{"compound": "PtNiGeSi", "space_group": "Pmn21", "system": "(100) surface, 5.3 Å film", "method": "r2SCAN", "remark": "doubtful: it includes the strain energy of another functional's geometry", "surface energy [J/m2]": 1.50}
{"compound": "Mg3O4Zn (110)", "space_group": "P4/mmm", "system": "8.5 Å film", "method": "PBE", "remark": "doubtful: it includes the strain energy of another functional's geometry", "surface energy [J/m2]": 0.90}
{"compound": "Nb2Cr2CN", "space_group": "P21/m", "system": "(010) surface, 6.1 Å film", "method": "r2SCAN", "remark": "doubtful: it includes the strain energy of another functional's geometry", "surface energy [J/m2]": 3.24}
{"compound": "Al2AsInLu2 (010)", "space_group": "Amm2", "system": "4.2 Å film", "method": "PBE", "surface energy [J/m2]": 0.95}